Simulation summary

- BeO2 (beryllium peroxide) (Pa-3, #205), +2% biaxial strain in the (001) plane, other dimensions held: r²SCAN lowest zone-center optical phonon frequency (negative if imaginary) 246.4 1/cm, average electronic part of the relative permittivity 3.511, n∞ (orientational average) 1.874
- AuZn2Ge (P63/mmc, #194): OFR2 V/N 17.2 Å³/atom